DFT results

[r2SCAN] Tl₃LaO₆ (thallium lanthanum oxide) (P2₁/m): E_form = -1.49 eV/atom
[HSE06] ordered AlSb₀.₅P₀.₅ (I4̄2d): E_form = -0.47 eV/atom
[r2SCAN+rVV10] C49 hafnium digermanide: E_form = -0.52 eV/atom
[r2SCAN] NiPtSi2 (P21/m): E_form = -0.59 eV/atom
[r2SCAN+rVV10] Ag₃Sn₂Si₃P₆ (I4̄3m): E_form = -0.17 eV/atom
[r2SCAN+rVV10] Pb₁₅AuTe₂₄ (lead gold telluride) (P1): E_form = -0.28 eV/atom
[r2SCAN+rVV10] In₄SnTe₇ (indium tin telluride) (Pmn2₁): E_form = -0.36 eV/atom
[r2SCAN] TlCdHfF7 (Cmcm): E_form = -3.21 eV/atom
[r2SCAN+U] FeSbO4 (I41md): E_form = -1.69 eV/atom
[r2SCAN] Sr2Mg(BO3)2 (C2/m): E_form = -3.05 eV/atom
[r2SCAN+rVV10] B2 calcium monotelluride: E_form = -1.58 eV/atom [measured: CaTe (Fm-3m): formation enthalpy = -272.1 kJ/mol]
[r2SCAN] Li₃Ni₄Ge₂ (lithium nickel germanide) (P3̄m1): E_form = -0.29 eV/atom
[r2SCAN] intermetallic Pd₈Pb (I4/mmm): E_form = -0.14 eV/atom
[r2SCAN+D4] Ta₃SiTe₆ (Pnma): E_form = -0.45 eV/atom
[r2SCAN+rVV10] Rh3SbTe (Pmc21): E_form = -0.34 eV/atom
[r2SCANh] MgZrN₂ (magnesium zirconium nitride) (I4₁/amd): E_form = -1.63 eV/atom
[HSE06] BT2 (C2): E_form = -3.24 eV/atom
[r2SCAN] ThNiSi₂ (thorium nickel silicide) (Cmcm): E_form = -0.86 eV/atom
[r2SCAN] YCu2Al5 (Immm): E_form = -0.38 eV/atom
[HSEsol] zinc-blende lead monotelluride, no spin: E_form = -0.15 eV/atom [measured: PbTe (B1, Fm-3m): formation enthalpy = -73.2 kJ/mol, or -0.379 eV/atom (298 K)]
[r2SCAN] SrSc2Pt3 (Pnma): E_form = -1.07 eV/atom
[r2SCAN+rVV10] ordered LiIn₀.₅Al₀.₅Te₂ (I4̄): E_form = -0.79 eV/atom
[r2SCAN] Hf₄ZrMnSb₂ (hafnium zirconium manganese antimonide) (I4/mcm): E_form = -0.49 eV/atom
[r2SCANh] Ca16ScSn14O46(NO2) (P-1), no spin: E_form = -2.39 eV/atom